DFT results

Q: What does r2SCAN give for an O atom (bonded to 4 In; 3.48 Å from the defect) at interstitial H (charge -1; as H on metal; nearest metals In at 1.8 Å, In at 2.0 Å, Ga at 3.3 Å, Ga at 3.4 Å and Ga at 3.5 Å) in In-Ga-O in the amorphous phase (In:Ga at. ratio 3:1) (remark: not checked against measurements; a learned potential made the glass; usually not the lowest form at this charge; includes a lasting rearrangement of the glass; without the cell's charged background, about 0.2 eV higher per unit of positive charge; with the core hole its sign may differ)?
A: The initial-state ΔBE(O 1s) vs. the O mean in the defect-free film is -0.24 eV and the initial-state O 1s core-level shift (CLS) from the same atom's binding energy in the pristine structure is -0.01 eV.

Task: estimate the RPBE//rev-vdW-DF2 result for NiI2* → NiI* + I* on Al/Ni-terminated NiAl(110) (remark: this method puts whole depositions too far uphill).
Answer: ΔE_rxn (species adsorbed separately) 0.28 eV

Task: estimate the PBEsol result for vacancy-compensated, anion-doped Pca2₁ HfO2 with N on 3.12% of anion sites and 1.56% of O sites empty ((001) film at +2% biaxial strain, Hf32O61N2 cell, single domain, axis 1 the long one and 3 along the polarization as counted from fluorite) (remark: not checked against measurements).
Answer: stiffness coefficient C11 286 GPa, stiffness coefficient C22 367 GPa, stiffness coefficient C33 363 GPa, stiffness coefficient C23 114 GPa, stiffness coefficient C13 85 GPa and stiffness coefficient C12 92 GPa

Task: estimate the r2SCAN result for interstitial H near the interface of Si3N4 on Si(001) (4.3 Å into the amorphous Si3N4 from interface 2, bonded to 1 N at charge +1, bonded to 1 Si at charge -1) (remark: one site in one model; shallow levels aren't counted).
Answer: most stable defect charge state with the Fermi energy at the top of the silicon valence band 1 e and stable charge state with the Fermi level at the conduction band minimum of Si -1 e

Q: What does r2SCAN+rVV10 give for an antipolar o-ZrO2 (100) film (Pbca, freestanding, 6 cation layers thick) (indexed on a 10.1 × 5.3 × 5.1 Å cell, with 1 HCl taken up on each face per 27 Å² cell) (remark: not checked against measurements)?
A: The average bond distance in metal layer 1 counting inward from the surface (mean of top and bottom) is 2.167 Å, the average bond distance in metal layer 2 counting inward from the surface (mean of top and bottom) is 2.150 Å and the average bond distance in metal layer 3 counting inward from the surface (mean of top and bottom) is 2.151 Å.

Task: estimate the r2SCAN+rVV10 result for a freestanding Hf0.5Zr0.5O2 membrane with (010) faces and 6 cation layers, derived from the monoclinic P21/c polymorph (Hf and Zr in alternate planes, with 4 H2O taken up on each face per 27 Å² cell) (remark: not checked against measurements; some molecules are loosely bound and turn easily; sensitive to the arrangement of H).
Answer: bulk-referenced out-of-plane strain between cation planes 1 and 2 (labeled from the higher-vacuum-level side) 0.3 %, bulk-referenced out-of-plane strain between cation planes 2 and 3 (labeled from the higher-vacuum-level side) 0.1 %, bulk-referenced out-of-plane strain between cation planes 3 and 4 (labeled from the higher-vacuum-level side) 0.0 %, bulk-referenced out-of-plane strain between cation planes 4 and 5 (labeled from the higher-vacuum-level side) 0.1 % and bulk-referenced out-of-plane strain between cation planes 5 and 6 (labeled from the higher-vacuum-level side) 0.3 %

Task: estimate the transition-state theory on r2SCAN+rVV10 result for (1,3-cyclohexadiene)(p-cymene)ruthenium adsorbed on amorphous WO3 with 4.1 OH/nm² (model of the native oxide on W) (1.46 nm² cell, gas at 10 Pa) (remark: not checked against measurements; an electron probably moves on adsorption; one patch of a glass that a learned potential made; the adsorbed molecule is an ion).
Answer: base-10 logarithm of the equilibrium fractional coverage of the intact adsorbate at 250 °C, without reactions -3.6

Q: What does harmonic transition-state theory on optB88-vdW//rev-vdW-DF2 give for the reaction Si2* → 2 Si* on Si-terminated TaSi2(10-12) (remark: the same calculation in rev-vdW-DF2 missed its lab check on barriers; the saddle has no imaginary mode on a rigid slab; the surface itself rearranges)?
A: The log10 of the reverse rate constant in s⁻¹ at 300 °C, per site at unit coverages is 8.8.

Q: What does r2SCAN give for an O atom (bonded to 2 In and 1 Ga; 3.18 Å from the defect) at an O vacancy (charge +2; the missing O was bonded to 2 In, 1 Ga and 1 Zn; nearest metals Zn at 1.9 Å, In at 2.3 Å, In at 2.5 Å, Ga at 2.5 Å and Ga at 3.6 Å) in amorphous In-Ga-Zn-O (In:Ga:Zn = 10:1:1) (remark: such values missed their lab check; a learned potential made the glass)?
A: The ¹⁷O quadrupolar coupling constant C_Q is 5.28 MHz and the asymmetry parameter η of the electric field gradient tensor is 0.31.

Task: estimate the DD-PBE0 on HSE06 geometries result for a C_Al center in 2H-aluminium nitride (charge -2, spin 1/2, about Cs symmetry, nucleus: N with 1 C at 1.53 Å and 3 Al at 1.88 to 1.95 Å, 1.53 Å from the atom with the most spin, mean of 2 alike) (remark: this charge is never the stable one).
Answer: ¹⁴N Fermi contact hyperfine constant 0.77 MHz, b(¹⁴N) in A∥ = a + 2b 3.24 MHz, ¹⁴N nuclear quadrupole coupling constant 2.81 MHz and spin-up minus spin-down electron count in the atom's Voronoi cell 0.059 electrons

Q: What does HSE06 on r2SCAN geometries give for an O atom (bonded to 1 In, 2 Ga and 1 Zn; 3.93 Å from the defect) at an O vacancy (charge +2; the missing O was bonded to 1 In, 1 Ga and 2 Zn; nearest metals Zn at 1.9 Å, Ga at 2.1 Å, Zn at 2.5 Å, In at 3.0 Å and Ga at 3.1 Å) in InGaZnO4 in the amorphous phase (remark: such values missed their lab check; a learned potential made the glass)?
A: The ¹⁷O quadrupolar coupling constant C_Q is -3.00 MHz.

Q: What does transition-state theory on r2SCAN+rVV10 give for the reaction [C4H9S]* + Ru(tmm)(CO)3 → [C4H9S]Ru(tmm)(CO)2* + CO (Ru(tmm)(CO)3 = tricarbonyl(trimethylenemethane)ruthenium) at a full inhibitor layer of butanethiol (bound by BuSH → C4H9S* + ½ H2; 5.9 per nm²), less one molecule per cell, on Mo(110) (clean surface) (1.54 nm² cell, gas at 10 Pa) (remark: not checked against measurements; from a constrained structure, not a true saddle; the top may be a constrained point on the way into the layer; with estimated vibrations)?
A: The log₁₀ of the Arrhenius prefactor for the surface reaction starting from the adsorbed state, in s⁻¹, at 250 °C is 11.0 and the log10(k/s⁻¹) from the adsorbed state at 250 °C is -4.5.